Computed values

Within DFT (PBEsol), RuNi (C2/m) is found to have an average distance from the Ni site to its 12 nearest neighbors of 2.562 Å.